Task: estimate the DFT-r2SCAN result for Cu₆CoNi [P6̄m2] (remark: doubtful: it includes the strain energy of another functional's geometry).
Answer: ΔH_f 0.1 eV per atom

Task: estimate the DFT-r2SCAN result for Ba₂IrRhNb₂F₂ [P4̄m2].
Answer: ΔH_f -1.3 eV per atom

Task: estimate the DFT-r2SCAN result for Cu3MnSe2S2 [Cmm2].
Answer: ΔH_f -0.4 eV per atom

Q: What does DFT-HSE06 give for Au₃BiS₄ [C2/m] (remark: doubtful: it includes the strain energy of another functional's geometry)?
A: The ΔH_f is 0.0 eV per atom.

Q: What does RPA@PBEsol give for VRuMn2 [P4/mmm] (remark: not the ground state; doubtful: it includes the strain energy of another functional's geometry)?
A: The ΔH_f is 0.0 eV per atom.

Q: What does DFT-r2SCAN give for cesium tin(IV) chloride (Cs₂SnCl₆) [I4/mmm] (relaxed from P4/mnc)?
A: The ΔH_f is -1.8 eV per atom.

Task: estimate the DFT (LDA) result for NaMgBiI₆ [P312] (remark: doubtful: it includes the strain energy of another functional's geometry).
Answer: ΔH_f -1.2 eV per atom

Task: estimate the TM result for ZrPtSn2S8 [C2/m] (remark: doubtful: it includes the strain energy of another functional's geometry).
Answer: ΔH_f -0.7 eV per atom

Task: estimate the TPSS result for ZrRhPdCu [Pmmm].
Answer: ΔH_f -0.6 eV per atom

Q: What does DFT-HSE06 give for W₂MnTe₄Se₂ [P3m1] (remark: not the ground state; doubtful: it includes the strain energy of another functional's geometry)?
A: The ΔH_f is -0.2 eV per atom.

Task: estimate the DFT-r2SCAN result for MnGeF₆ [P1̄].
Answer: ΔH_f -2.8 eV per atom

Task: estimate the TPSS result for CaCu₄P₂ [P4₂/mnm] (remark: doubtful: it includes the strain energy of another functional's geometry).
Answer: ΔH_f -0.4 eV per atom

Q: What does DFT-PBEsol give for Ga₄BNP₄ [R3m]?
A: The ΔH_f is -0.2 eV per atom.

Q: What does DFT (LDA) give for Ba3SrMg4 [P4/mmm]?
A: The ΔH_f is -0.1 eV per atom.

Q: What does SevenNet-0 (machine-learned potential) give for ZrPdPtTl [F-43m]?
A: The ΔH_f is -0.5 eV per atom.

Q: What does DFT-r2SCAN give for WLi₆ [Fm3̄m] (remark: doubtful: a missing or small moment may come from starting with too little spin, or none)?
A: The ΔH_f is 0.8 eV per atom.

Task: estimate the DFT-PBEsol result for Fe4IrPdGe2 [P-4m2].
Answer: ΔH_f -0.1 eV per atom

Q: What does N12 give for ordered In₀.₈Ga₀.₂As₀.₂Sb₀.₈ [Imm2]?
A: The ΔH_f is -0.1 eV per atom.

Q: What does DFT-r2SCAN give for Cr₃B₄ [Immm]?
A: The ΔH_f is -0.4 eV per atom.
In experiments on it, the formation enthalpy is -281.2 kJ/mol (orthorhombic, 298 K).

Task: estimate the DFT-PBEsol result for Sc₂AlSi₂ [Immm].
Answer: ΔH_f -0.8 eV per atom

Q: What does LAK give for ZrTa2SiC4 [R3m] (remark: doubtful: it includes the strain energy of another functional's geometry)?
A: The ΔH_f is -0.3 eV per atom.

Q: What does DFT (LDA) give for Ni₅ZnAl₂ [Cmmm] (remark: doubtful: it includes the strain energy of another functional's geometry)?
A: The ΔH_f is -0.5 eV per atom.

Task: estimate the DFT-HSE06 result for PdCoNi₂Ge₂ [P6̄m2].
Answer: ΔH_f -0.1 eV per atom

Task: estimate the DFT-PBEsol result for TiTa₃Co₇Cu [P3m1].
Answer: ΔH_f -0.2 eV per atom

Q: What does OFR2 give for Sc₂InSe [R3̄m] (remark: doubtful: it includes the strain energy of another functional's geometry)?
A: The ΔH_f is -1.1 eV per atom.

Q: What does PET-OMat-S (machine-learned potential) give for Nb₂TaVSn₄Sb₄ [I4mm]?
A: The ΔH_f is 0.0 eV per atom.

Q: What does PET-OMAD-S (machine-learned potential) give for titanium(IV) sulfide (TiS₂) [P6₃/mmc] (remark: doubtful: it includes the strain energy of another functional's geometry)?
A: The ΔH_f is -1.2 eV per atom.
Experiment gives TiS2 (hexagonal, P-3m1) a formation enthalpy of -407.1 kJ/mol (298 K).

Q: What does DFT-r2SCAN give for CsCl₃ [R3̄m]?
A: The ΔH_f is -1.2 eV per atom.

Task: estimate the DFT-PBEsol result for SrNS₄ [P1̄].
Answer: ΔH_f -0.5 eV per atom

Task: estimate the DFT-PBEsol result for Ag₃LaAs₂ [P3̄m1].
Answer: ΔH_f -0.5 eV per atom

Task: estimate the DFT-PBEsol result for Mn₂Ge [P6̄2m].
Answer: ΔH_f -0.1 eV per atom

Task: estimate the DFT-HSE06 result for Ba₂AuO₂F [R3̄m].
Answer: ΔH_f -2.4 eV per atom